Calculated properties

Task: estimate the DFT (r2SCAN) result for NpCrNa₂O₆ (space group P2₁/c).
Answer: μ_Cr 1.62 Bohr magnetons and μ_Np 1.08 Bohr magnetons

Task: estimate the r2SCAN+U result for VSbO₂ (space group C2/m).
Answer: μ_V 1.70 Bohr magnetons

Q: What does r2SCAN+rVV10 give for CrSc₂Cs₃Se₆ (space group C2/m)?
A: The μ_Cr is 2.99 Bohr magnetons.

Task: estimate the r2SCAN+rVV10 result for MnFeS2 (space group P-4m2).
Answer: μ_Mn 3.80 Bohr magnetons and μ_Fe -2.97 Bohr magnetons

Q: What does DFT (r2SCAN) give for Mg2CrN3 (space group Cmc21)?
A: The μ_Cr is 0.90 Bohr magnetons.

Task: estimate the DFT (r2SCAN) result for Cr₃NiNa₄Se₈ (space group R3̄m).
Answer: μ_Ni -0.89 Bohr magnetons and μ_Cr 2.92 Bohr magnetons

Q: What does DFT (r2SCAN) give for ScMg2Ni9 (space group R-3m)?
A: The μ_Sc is -0.09 Bohr magnetons.

Task: estimate the r2SCAN+U result for KPu2SnCl8 (space group P2/m).
Answer: μ_Pu 5.12 Bohr magnetons